Simulation summary

We ran r²SCAN shifted to the HSE06 gap on Cl2Cs3F6Re (C2/m) and found that its n(0) is 1.57, its optical dielectric constant is 2.47, its n(589 nm) is 1.25, its birefringence Δn at long wavelengths is 0.040, its birefringence at a wavelength of 589 nm is 0.715 and its photon energy at which the direct absorption coefficient reaches 1 μm⁻¹ is 2.02 eV.
We ran r²SCAN shifted to the HSE06 gap on Ag5F12Sc2 (C2/m) and found that its n(0) is 1.80, its optical dielectric constant is 3.26, its n(589 nm) is 1.81, its birefringence Δn at long wavelengths is 0.179, its birefringence at a wavelength of 589 nm is 0.331 and its photon energy at which the direct absorption coefficient reaches 1 μm⁻¹ is 1.71 eV.
When PdN2F3 (C2/m) is calculated with r²SCAN+rVV10 shifted to the HSE06 gap, the n(0) is 2.09, the optical dielectric constant is 4.35, the n(589 nm) is 2.47, the birefringence Δn at long wavelengths is 0.895, the birefringence at a wavelength of 589 nm is 1.656 and the photon energy at which the direct absorption coefficient reaches 1 μm⁻¹ is 2.66 eV.
When At2HNp (R3m) is calculated with r²SCAN+rVV10 shifted to the HSE06 gap, the n(0) is 2.38, the optical dielectric constant is 5.68, the n(589 nm) is 2.51, the birefringence Δn at long wavelengths is 0.026, the birefringence at a wavelength of 589 nm is 0.028 and the Abbe value is 13.
When K2PtTe3O12 (R-3m) is calculated with r²SCAN shifted to the HSE06 gap, the n(0) is 1.97, the optical dielectric constant is 3.87, the n(589 nm) is 2.03, the birefringence Δn at long wavelengths is 0.040, the birefringence at a wavelength of 589 nm is 0.055 and the Abbe value is 20.
When MgSe (R-3m) is calculated with r²SCAN+rVV10 shifted to the HSE06 gap, the n(0) is 1.99, the optical dielectric constant is 3.98, the n(589 nm) is 2.07, the birefringence Δn at long wavelengths is 0.046, the birefringence at a wavelength of 589 nm is 0.047 and the Abbe value is 19. As measured, MgSe (phase not stated) has a refractive index of 2.42 (at 589 nm). As measured, MgSe (rock-salt, Fm-3m) has an electronic permittivity of 5.95.
We ran r²SCAN shifted to the HSE06 gap on MgO4Sc2 (Fd-3m) and found that its n(0) is 1.87, its optical dielectric constant is 3.50, its n(589 nm) is 1.90, its Abbe value is 43, its photon energy at which the direct absorption coefficient reaches 1 μm⁻¹ is 5.97 eV and its calculated E_onset − Eg is 0.24 eV.
We ran r²SCAN+U shifted to the HSE06 gap on CoMn3Ni2O24P6 (P1) and found that its n(0) is 1.98, its optical dielectric constant is 3.90, its n(589 nm) is 2.20, its birefringence Δn at long wavelengths is 0.045, its birefringence at a wavelength of 589 nm is 0.183 and its photon energy at which the direct absorption coefficient reaches 1 μm⁻¹ is 2.16 eV.
We ran r²SCAN shifted to the HSE06 gap on Cu2MgSe4Sn (Pmn2_1) and found that its n(0) is 2.86, its optical dielectric constant is 8.18, its n(589 nm) is 3.09, its birefringence Δn at long wavelengths is 0.155, its birefringence at a wavelength of 589 nm is 0.470 and its photon energy at which the direct absorption coefficient reaches 1 μm⁻¹ is 1.09 eV.
When F4O2Zn2 (Cm) is calculated with r²SCAN+rVV10 shifted to the HSE06 gap, the n(0) is 1.48, the optical dielectric constant is 2.18, the n(589 nm) is 1.49, the birefringence Δn at long wavelengths is 0.064, the birefringence at a wavelength of 589 nm is 0.066 and the Abbe value is 64.
When pyroxene CoGe2O6Sr is calculated with r²SCAN+U shifted to the HSE06 gap, the n(0) is 1.83, the optical dielectric constant is 3.36, the n(589 nm) is 1.86, the birefringence Δn at long wavelengths is 0.045, the birefringence at a wavelength of 589 nm is 0.047 and the Abbe value is 38.
When F2I2SrYb (P4mm) is calculated with r²SCAN+rVV10 shifted to the HSE06 gap, the n(0) is 1.86, the optical dielectric constant is 3.45, the n(589 nm) is 1.90, the birefringence Δn at long wavelengths is 0.068, the birefringence at a wavelength of 589 nm is 0.075 and the Abbe value is 28.
We ran r²SCAN+rVV10 shifted to the HSE06 gap on H4MoNNiSe4 (P1) and found that its n(0) is 3.06, its optical dielectric constant is 9.35, its n(589 nm) is 2.63, its birefringence Δn at long wavelengths is 0.548, its birefringence at a wavelength of 589 nm is 0.504 and its photon energy at which the direct absorption coefficient reaches 1 μm⁻¹ is 1.44 eV.
We ran r²SCAN shifted to the HSE06 gap on NaO8Pa2W (Cmmm) and found that its n(0) is 2.32, its optical dielectric constant is 5.36, its n(589 nm) is 2.95, its birefringence Δn at long wavelengths is 0.331, its birefringence at a wavelength of 589 nm is 1.380 and its photon energy at which the direct absorption coefficient reaches 1 μm⁻¹ is 1.37 eV.
We ran r²SCAN shifted to the HSE06 gap on Ba5O9Pt2 (P321) and found that its n(0) is 2.12, its optical dielectric constant is 4.51, its n(589 nm) is 2.19, its birefringence Δn at long wavelengths is 0.090, its birefringence at a wavelength of 589 nm is 0.105 and its Abbe value is 24.
We ran r²SCAN+U shifted to the HSE06 gap on F3Mn (P4_2/mnm) and found that its n(0) is 1.69, its optical dielectric constant is 2.85, its n(589 nm) is 1.76, its birefringence Δn at long wavelengths is 0.010, its birefringence at a wavelength of 589 nm is 0.055 and its Abbe value is 9.9.
When C9H15CoNO7P2 (Cc) is calculated with r²SCAN+rVV10 shifted to the HSE06 gap, the n(0) is 1.61, the optical dielectric constant is 2.59, the n(589 nm) is 1.62, the birefringence Δn at long wavelengths is 0.105, the birefringence at a wavelength of 589 nm is 0.111 and the Abbe value is 66.
We ran r²SCAN shifted to the HSE06 gap on GdS6Y3 (P2_1/m) and found that its n(0) is 2.49, its optical dielectric constant is 6.20, its n(589 nm) is 2.66, its birefringence Δn at long wavelengths is 0.027, its birefringence at a wavelength of 589 nm is 0.036 and its photon energy at which the direct absorption coefficient reaches 1 μm⁻¹ is 2.59 eV.
We ran r²SCAN+rVV10 shifted to the HSE06 gap on BiRb2ScTe4 (P2/m) and found that its n(0) is 2.95, its optical dielectric constant is 8.72, its n(589 nm) is 3.88, its birefringence Δn at long wavelengths is 0.436, its birefringence at a wavelength of 589 nm is 1.246 and its photon energy at which the direct absorption coefficient reaches 1 μm⁻¹ is 2.16 eV.
When Cs2EuSb2Sr (P-4m2) is calculated with r²SCAN+rVV10 shifted to the HSE06 gap, the n(0) is 2.32, the optical dielectric constant is 5.37, the n(589 nm) is 2.68, the birefringence Δn at long wavelengths is 0.003, the birefringence at a wavelength of 589 nm is 0.046 and the photon energy at which the direct absorption coefficient reaches 1 μm⁻¹ is 2.01 eV.
We ran r²SCAN shifted to the HSE06 gap + SOC on Bi2MoO6 (I-42m) and found that its n(0) is 2.39, its optical dielectric constant is 5.69, its n(589 nm) is 2.52, its birefringence Δn at long wavelengths is 0.050, its birefringence at a wavelength of 589 nm is 0.074 and its Abbe value is 13.
When Ba2Sr2Bi2Se (I4/mmm) is calculated with r²SCAN shifted to the HSE06 gap + SOC, the n(0) is 3.29, the optical dielectric constant is 10.8, the n(589 nm) is 3.07, the birefringence Δn at long wavelengths is 0.274, the birefringence at a wavelength of 589 nm is 0.340 and the photon energy at which the direct absorption coefficient reaches 1 μm⁻¹ is 0.62 eV.
We ran r²SCAN+rVV10 shifted to the HSE06 gap on Ba6N3ClF2 (P-3m1) and found that its n(0) is 2.19, its optical dielectric constant is 4.79, its n(589 nm) is 2.43, its birefringence Δn at long wavelengths is 0.001, its birefringence at a wavelength of 589 nm is 0.066 and its photon energy at which the direct absorption coefficient reaches 1 μm⁻¹ is 2.11 eV.
When C10H10Br4MnN2 (C2/c) is calculated with r²SCAN+rVV10 shifted to the HSE06 gap, the n(0) is 1.94, the optical dielectric constant is 3.76, the n(589 nm) is 1.95, the birefringence Δn at long wavelengths is 0.271, the birefringence at a wavelength of 589 nm is 0.349 and the photon energy at which the direct absorption coefficient reaches 1 μm⁻¹ is 1.84 eV.
When Al2Cr4Se9 (P-3c1) is calculated with r²SCAN shifted to the HSE06 gap, the n(0) is 3.44, the optical dielectric constant is 11.8, the n(589 nm) is 3.97, the birefringence Δn at long wavelengths is 0.094, the birefringence at a wavelength of 589 nm is 0.319 and the photon energy at which the direct absorption coefficient reaches 1 μm⁻¹ is 1.31 eV.
We ran r²SCAN+U shifted to the HSE06 gap on FeIn2O8Pu (Cmmm) and found that its n(0) is 2.45, its optical dielectric constant is 6.00, its n(589 nm) is 2.99, its birefringence Δn at long wavelengths is 0.420, its birefringence at a wavelength of 589 nm is 1.190 and its photon energy at which the direct absorption coefficient reaches 1 μm⁻¹ is 2.04 eV.
When CdI4Mg (R-3m) is calculated with r²SCAN shifted to the HSE06 gap + SOC, the n(0) is 2.13, the optical dielectric constant is 4.56, the n(589 nm) is 2.22, the birefringence Δn at long wavelengths is 0.034, the birefringence at a wavelength of 589 nm is 0.040 and the Abbe value is 19.
When K4O8RuSc3 (R-3m) is calculated with r²SCAN shifted to the HSE06 gap, the n(0) is 1.94, the optical dielectric constant is 3.77, the n(589 nm) is 1.99, the birefringence Δn at long wavelengths is 0.135, the birefringence at a wavelength of 589 nm is 0.167 and the photon energy at which the direct absorption coefficient reaches 1 μm⁻¹ is 2.36 eV.
When Fr4HgP2 (R-3m) is calculated with r²SCAN+rVV10 shifted to the HSE06 gap, the n(0) is 2.43, the optical dielectric constant is 5.90, the n(589 nm) is 3.16, the birefringence Δn at long wavelengths is 0.361, the birefringence at a wavelength of 589 nm is 0.417 and the photon energy at which the direct absorption coefficient reaches 1 μm⁻¹ is 2.05 eV.
We ran r²SCAN+rVV10 shifted to the HSE06 gap on C5H9FN2O3 (P212121) and found that its n(0) is 1.55, its optical dielectric constant is 2.40, its n(589 nm) is 1.56, its birefringence Δn at long wavelengths is 0.100, its birefringence at a wavelength of 589 nm is 0.107 and its Abbe value is 60.
We ran r²SCAN+U+rVV10 shifted to the HSE06 gap on Cl4CoCsK (P2_1/m) and found that its n(0) is 1.65, its optical dielectric constant is 2.73, its n(589 nm) is 1.68, its birefringence Δn at long wavelengths is 0.012, its birefringence at a wavelength of 589 nm is 0.012 and its Abbe value is 42.
We ran r²SCAN shifted to the HSE06 gap on Na2Al2SeS3 (C2) and found that its n(0) is 2.02, its optical dielectric constant is 4.08, its n(589 nm) is 2.09, its birefringence Δn at long wavelengths is 0.045, its birefringence at a wavelength of 589 nm is 0.049 and its Abbe value is 22.